Compound  System  Theory  Remark  Adsorption energy, negative when adsorption is favourable [eV]
HBr on Si(111) whose top Si atoms each carry one H  molecular adsorption, coverage 0.87 nm⁻²  ωB97M-V//r²SCAN+rVV10  not checked against measurements  -0.13
HfCl4/wz-ZnO(10-10), hydroxylated (terminal OH: 3.0 nm⁻², bridging OH: 3.0 nm⁻², H2O: 3.0 nm⁻²)  molecular adsorption, coverage 0.75 nm⁻²  RPA@PBEsol//r²SCAN+rVV10  not checked against measurements; a bond of the surface opens  -1.94